Simulation summary

gaseous SnH(OMe), name: hydrido(methoxo)tin
functional: ωB97M-V without VV10//ωB97X-D3(BJ)
dipole moment: 1.00 D

baddeleyite-type hafnium dioxide, Mg_Hf–H_i complex, charge 0, spin 1/2, about C1 symmetry, nucleus: O with 3 Hf at 2.08 to 2.15 Å and 1 O at 2.34 Å, 2.34 Å from the atom with the most spin
functional: DFT-HSE06
remark: this charge is never the stable one
principal component of A(¹⁷O) with the smallest absolute value: -1.31 MHz
¹⁷O principal hyperfine coupling constant (middle by magnitude): -2.13 MHz
¹⁷O HFC principal value Aii (greatest in magnitude): -119 MHz
core-polarization contribution to the ¹⁷O isotropic hyperfine coupling constant: 33.2 MHz

gas-phase dissociative ionization e⁻ + SiCpMe → SiMe + Cp⁺ + 2 e⁻
functional: ωB97M-V//ωB97X-D3(BJ)
remark: not checked against measurements
minimum energy thermochemically required for the reaction at 0 K: 11.38 eV

SiGe (F-43m) with Sn on 0.926% of the Si sites (2.2×10²⁰ cm⁻³), ordered alloy, periodic array of neutral dopants, at the undoped r2SCAN lattice, no spin-orbit coupling
functional: LAK on r2SCAN geometries
remark: not checked against measurements
CBM-referenced L-valley energy of the dopant-free host: 0.451 eV
L-valley energy shift with respect to the CB edge due to doping: -0.003 eV

P21/c ZrO2 with 6.25% of the cations replaced by Fe, charge-balanced by O vacancies at 1.56% site concentration, 0 GPa, Zr30Fe2O63 quasirandom supercell, single configuration
functional: DFT-HSE06
remark: not checked against measurements
shortest axis of the pseudocubic unit cell: 5.148 angstrom
length of the middle pseudocubic axis: 5.174 angstrom
long-axis lattice parameter of the pseudocubic cell: 5.319 angstrom

the aqueous cleavage of the Si-N bond of Si(NH2)3-NHCH3 (a cluster model of SiCN) by acid hydrolysis with H3O⁺, 3 further explicit waters, etchant at 1 mol/L, associative path
functional: r2SCAN-D4/SMD//B3LYP-D4
remark: this method missed its lab check; probably overstates the barrier, as another protonated group would leave first; ωB97M-V's Si-N barriers are far below those from measured etch rates
Gibbs energy of activation at 25 °C taken as the largest increase from the reactants or any preceding minimum: 42.8 kJ/mol
base-10 logarithm of the per-bond Eyring rate in s⁻¹ at 25 °C and an etchant concentration of 1 mol L⁻¹: 5.3

layered hexagonal ZnO, held flat, coherent with the wurtzite (0001) plane under -1% biaxial strain
functional: HSE06 on r2SCAN+rVV10 geometries
remark: not checked against measurements
relative energy (wurtzite film = 0): 344.3 meV per formula unit

a-InGaZnO (In:Ga:Zn = 10:1:1), H atom (of a hydroxyl; nearest O at 0.969 and 2.30 Å; its O has In at 2.15 Å (which has 6 O), In at 2.27 Å (5 O), In at 2.48 Å (6 O)) at interstitial H (charge -1; as a hydroxyl; nearest metals In at 2.6 Å, Ga at 2.7 Å, In at 2.7 Å, In at 2.7 Å and In at 2.8 Å)
functional: DFT-r2SCAN
remark: such values missed their lab check, which had only other elements; a learned potential made the glass; it may ionize in a larger cell; metals trap two of the electrons, and in HSE06 such forms are almost never as stable as charge +1
nuclear quadrupole coupling constant C_Q of ²H: 0.290 MHz
quadrupolar asymmetry parameter ηQ: 0.06

MoO2 adsorbed on Mo(111)
functional: detailed balance with unit sticking on RPBE//rev-vdW-DF2
remark: the same calculation in rev-vdW-DF2 missed its lab check on binding energies
log10 k_des (s⁻¹) at 200 °C: -43.8
log10 k_des (s⁻¹) at 300 °C: -32.9
log10 k_des (s⁻¹) at 400 °C: -25.3

interstitial O in a non-crystalline In-Ga-Zn mixed oxide (In:Ga:Zn = 3:1:1 by moles of metal), mean over 4 sites with 2 In + 1 Ga around the defect's anion, Fermi level at the conduction band minimum, against ½O2
functional: DFT-HSE06
remark: a learned potential made the glass; not checked against measurements, and a related check on crystals missed
E^f (q = -2): -0.65 eV

B-containing (21-31) twin boundary (TB) in HCP Ru, 1.07 solutes per nm² of boundary
functional: RPBE
remark: the same calculation in r2SCAN missed its lab check
ΔE_seg of the lowest-energy segregation site vs. the most stable bulk Ru site (negative = favourable): -2.09 eV

the reaction CHNH2* → CHNH* + H* on Si-terminated tetragonal MoSi2(112)
functional: harmonic transition-state theory on rev-vdW-DF2
remark: this method missed its lab check on barriers; the surface itself rearranges
log10(k1/s⁻¹), forward step, T = 200 °C: 3.6
log10(k1/s⁻¹), forward step, T = 300 °C: 5.1
log10(k1/s⁻¹), forward step, T = 400 °C: 6.2

bare (0001) surface of α-Al2O3, surface Al atom (bonded to 5 O; 1.5 Å below the adsorbate-free surface's top heavy atom; one of 2 alike) beside the adsorbed product of the step HfCl3* → HfCl2* + Cl* (earlier: HfCl4 dissociates at its bond to Cl), adsorbed at an areal density of 0.73/nm²
functional: HSE06 ΔSCF on r2SCAN+rVV10 geometries
remark: its lab check passed, but had no case like this; the product may have lower forms
EB(Al 2p3/2) − EB(substrate Al 2p3/2): 0.23 eV

amorphous In-Ga-Zn oxide (In:Ga:Zn = 4:2:3), O atom (neighbours Zn at 1.94 Å (which has 4 O), Ga at 2.06 Å (5 O), Zn at 2.12 Å (5 O), In at 2.30 Å (5 O); 3.25 Å from the defect) at an O vacancy (charge 0; the missing O was bonded to 3 In and 1 Zn; nearest metals In at 1.8 Å, Zn at 1.8 Å, In at 2.5 Å, In at 3.1 Å and Zn at 3.6 Å)
functional: HSE06 on r2SCAN geometries
remark: such values missed their lab check; a learned potential made the glass
C_Q (e²qQ/h) of ¹⁷O: -2.41 MHz
quadrupolar asymmetry parameter ηQ: 0.32

amorphous In-Ga-Zn oxide (In:Ga:Zn = 1:2:1), 12 O atoms (those within 4 Å of the defect) at an O vacancy (charge +2; the missing O was bonded to 3 Ga; nearest metals Ga at 2.5 Å, Ga at 2.6 Å, Ga at 2.8 Å, Zn at 3.5 Å and Ga at 3.6 Å)
functional: DFT-r2SCAN
remark: not checked against measurements; a learned potential made the glass; includes a lasting rearrangement of the glass; without the cell's charged background, about 0.2 eV higher per unit of positive charge
average O 1s XPS binding-energy shift (initial-state approximation, referenced to the same atoms without the defect): 0.05 eV

AlN (aluminium nitride) (space group P63mc, hexagonal), wurtzite-type, compressed along [0001] with transverse and shear stresses relaxed to zero
functional: DFT-r2SCAN
separation of the aluminum–nitrogen neighbours most extended by the load at 0% applied compressive strain: 1.887 angstrom
separation of the aluminum–nitrogen neighbours most extended by the load at 0.8% applied compressive strain: 1.885 angstrom
separation of the aluminum–nitrogen neighbours most extended by the load at 2% applied compressive strain: 1.883 angstrom
separation of the aluminum–nitrogen neighbours most extended by the load at 4% applied compressive strain: 1.880 angstrom
separation of the aluminum–nitrogen neighbours most extended by the load at 6% applied compressive strain: 1.878 angstrom
separation of the aluminum–nitrogen neighbours most extended by the load at 8% applied compressive strain: 1.877 angstrom

Nb (space group Im-3m), Pt migration by the vacancy mechanism, path: the lowest for long-range travel, on Nb's site, paired with a vacancy of Nb
functional: DFT-PBEsol
remark: this method makes the host too soft in shear; an unconfirmed saddle; this method missed its lab check
migration barrier at a hydrostatic volumetric strain of -1.5%: 1.514 eV
migration barrier at a hydrostatic volumetric strain of +1.5%: 1.484 eV
diffusion barrier with -2% equibiaxial strain applied in the (110) plane (most favourable orientation): 1.406 eV
diffusion barrier with +2% equibiaxial strain applied in the (110) plane (most favourable orientation): 1.425 eV
lowest migration barrier over all orientations with uniaxial stress along [100] giving -1% strain: 1.500 eV
lowest migration barrier over all orientations with uniaxial stress along [100] giving +1% strain: 1.503 eV

splitting of chemisorbed CH2NH into adsorbed CHNH and a hydrogen adatom on Si-terminated C54-type TiSi2(111)
functional: harmonic transition-state theory on optB88-vdW//rev-vdW-DF2
remark: the same calculation in rev-vdW-DF2 missed its lab check on barriers
log10(k1/s⁻¹), forward step, T = 200 °C: 5.4
log10(k1/s⁻¹), forward step, T = 300 °C: 6.7
log10(k1/s⁻¹), forward step, T = 400 °C: 7.7
log₁₀(k_−1/s⁻¹), reverse step, per site with θ = 1 for each reacting adsorbate, T = 300 °C: 6.8
log10 of the reactive uptake coefficient per gas-surface collision at T = 300 °C: 0.0

gas-phase dissociative electron attachment e⁻ + SiMe2(OH) → SiMe2⁻ + OH
functional: r2SCAN-D4//ωB97X-D3(BJ)
remark: not checked against measurements
minimum energy thermochemically required for the reaction at 0 K: 3.85 eV

peroxo defect of charge +2 arising from hole self-trapping in noncrystalline In-Zn oxide (In:Zn molar ratio 1:2), on atoms within a few Å of an O site at the top of the valence band, originally bonded to Zn at 1.91 Å, Zn at 2.00 Å, In at 2.11 Å, Zn at 2.40 Å
functional: DD-PBE0
remark: a learned potential made the glass; not checked against measurements, and a related check on crystals missed; a single hole may be bound too weakly; one site in one model
effective U parameter (correlation energy): -0.56 eV

bare Ru(0001) surface relative to amorphous HfO2 with 6.7 OH nm⁻², initial uptake of tricarbonyl(trimethylenemethane)ruthenium after the inhibitor butanal (100 Pa; a layer with a one-molecule gap in each cell wherever it stays), at 10 Pa precursor
functional: transition-state theory on rev-vdW-DF2//r2SCAN+rVV10 (no better than guessing on published processes)
remark: this method missed its lab check on sticking probabilities; first steps on ideal surfaces, not a film's selectivity; one patch of a glass that a learned potential made; the limits are for a further step that takes 1 s or no time; this approach missed its lab check on selectivity; uptake on HfO2 is rough; uptake on Ru(0001) is rough
minimum log10 ratio of the uptake rate on Ru(0001) to that on HfO2 at 150 °C: 8.5
minimum log10 ratio of the uptake rate on Ru(0001) to that on HfO2 at 250 °C: 7.3
minimum log10 ratio of the uptake rate on Ru(0001) to that on HfO2 at 350 °C: 6.4
log10(uptake rate on Ru(0001) / uptake rate on HfO2) at 150 °C, upper limit: 11.0
log10(uptake rate on Ru(0001) / uptake rate on HfO2) at 250 °C, upper limit: 9.7
log10(uptake rate on Ru(0001) / uptake rate on HfO2) at 350 °C, upper limit: 8.2

a-InGaZnO (In:Ga:Zn = 3:2:1), In atom (bonded to 4 O; to 5 O without the defect; 2.64 Å from the defect) at an O vacancy (charge +2; the missing O was bonded to 2 In and 1 Zn; nearest metals In at 2.3 Å, In at 2.6 Å, Zn at 2.8 Å, Ga at 2.9 Å and Ga at 3.4 Å)
functional: DFT-r2SCAN
remark: not checked against measurements; a learned potential made the glass; without the cell's charged background, about 0.2 eV higher per unit of positive charge; with the core hole its sign may differ
initial-state contribution to the In 1s binding energy shift from the average over In atoms in the defect-free film: 0.09 eV
initial-state ΔBE(In 1s) vs. the same atom without the defect: 0.49 eV

a single Mo adatom on one layer of pseudomorphic Ag on Pt(111)
functional: RPBE
remark: not checked against measurements; the added element's arrangement is assumed
lowest hopping diffusion barrier: 0.026 eV

α-cristobalite SiO2(101) with a single-silanol density of 4.9 nm⁻², reaction O-H* + InCl3 → O-InCl2* + HCl (first ligand exchange), A_cell = 1.63 nm²
functional: r2SCAN+rVV10
remark: charges from the smooth valence density
atoms-in-molecules (Bader) charge on the reacting oxygen in the activated complex: -1.45 e
atoms-in-molecules (Bader) charge on the reacting hydrogen in the activated complex: 0.45 e
atoms-in-molecules (Bader) charge on the reacting indium in the activated complex: 1.79 e
atoms-in-molecules (Bader) charge on the reacting chlorine in the activated complex: -0.50 e